Simulation summary

With r2SCAN meta-GGA, we obtain for Ca2CoNiGe4 in P21/m a magnetic moment of 0.00 μB per atom.
With r2SCAN meta-GGA, we obtain for trigonal MgBeO₂ in P3₁21, trigonal a magnetic moment of 0.00 μB per atom.